When the initial uptake of HfCl4 after the inhibitor 1-hexene (100 Pa; a layer with a one-molecule gap in each cell wherever it stays) on bare W(110) versus amorphous Si3N4 with 4.3 NH2 and 4.3 NH per nm² (precursor at 10 Pa) is calculated with transition-state theory on r²SCAN+rVV10 (no better than guessing on published processes) (remark: this method missed its lab check on sticking probabilities; first steps on ideal surfaces, not a film's selectivity; one patch of a glass that a learned potential made; the slab has a lower form; this approach missed its lab check on selectivity; uptake on Si3N4 may be too high; uptake on W(110) is rough), the log10 of the uptake rate ratio of W(110) to Si3N4 at 150 °C is -1.0.